{"compound": "LiNbIrAl", "space_group": "F-43m", "system": "point defect Ir_Al[0], 32-atom supercell", "method": "r2SCAN", "average displacement of first-nearest-neighbor atoms away from the defect site [Å]": 0.036, "maximum host-atom displacement [Å]": 0.070}
{"compound": "Sc3ZrSn2N2", "space_group": "P3m1", "system": "neutral N vacancy (next to 3 Sc and 3 Zr), 32-atom cell", "method": "r2SCAN", "average displacement of first-nearest-neighbor atoms away from the defect site [Å]": 0.080, "maximum host-atom displacement [Å]": 0.088}